Computed values

Q: What does r²SCAN+U give for Li2Fe3F8 (P-1)?
A: The largest atomic moment is 3.45 μB, the magnetisation is 0.32 T and the lead of parallel spins over the best other order is -14 meV per magnetic atom.

In the lab, VCsCl3 (P63/mmc) shows an ordered moment of 1.9 μB (CsNiCl3 type, single crystal, for V, extrapolated to 0 K).
Task: estimate the r²SCAN+rVV10 result for VCsCl3 (P6_3/mmc).
Answer: largest atomic moment 2.37 μB, magnetisation 0.00 T and lead of parallel spins over the best other order -163 meV per magnetic atom